DFT results

Crystal	System	Method	Remark	Result
a-HfO2 with a surface OH coverage of 6.7 per nm²	tetrakis(dimethylamido)hafnium adsorbed on a full inhibitor layer of dichlorodimethylsilane (bound by SiMe2Cl2 + H* → SiC2H6Cl* + HCl; 3.3 per nm²), less one molecule per cell,, 1.19 nm² cell	transition-state theory on r²SCAN+rVV10	not checked against measurements; one patch of a glass that a learned potential made; with estimated vibrations	Arrhenius E_des for intact molecular desorption at 250 °C 0.64 eV; log10 of the prefactor of molecular desorption in s⁻¹ at 250 °C 19.1; common logarithm of k_des in s⁻¹ for the molecularly adsorbed species leaving intact at 150 °C 11.4; common logarithm of k_des in s⁻¹ for the molecularly adsorbed species leaving intact at 250 °C 12.9
a-SiO2 with a surface OH coverage of 4.1 per nm²	H2O adsorbed on a full inhibitor layer of butyl(dimethylamino)dimethylsilane (bound by SiMe2(nBu)(NMe2) + H* → SiC6H15* + C2H7N; 2.1 per nm²), 1.45 nm² cell, gas at 10 Pa	transition-state theory on optB88-vdW//r²SCAN+rVV10	r2SCAN+rVV10 missed its lab check on layers' densities and losses; one patch of a glass that a learned potential made; the slab has a lower form	log10 θ_eq of the intact molecule at 250 °C, neglecting reactions -8.3
bare W(110) slab	reaction Si(OH)(OtBu)3 → Si(OtBu)3* + OH* (Si(OH)(OtBu)3 = tris(tert-butoxy)(hydroxy)silane) at a full inhibitor layer of butanethiol (bound by BuSH → C4H9S* + ½ H2; 6.1 per nm²), less one molecule per cell,, 1.48 nm² cell	optB88-vdW//r²SCAN+rVV10	not checked against measurements; a surface atom is drawn up, over an unknown barrier; from a constrained structure, not a true saddle; its electronic state is in doubt; the reference layer relaxed to a lower form	E_TS − E(separated reactants) 6.32 eV; E_a from the adsorbed state 7.33 eV; change in transition-state energy due to the inhibitor (inhibited − uninhibited, most favorable site on each) 7.90 eV
TiN(100) (clean surface)	bis(cyclopentadienyl)cobalt adsorbed, 1.16 nm² cell	RPBE//r²SCAN+rVV10	not checked against measurements	molecular E_ads, negative for exothermic adsorption 0.28 eV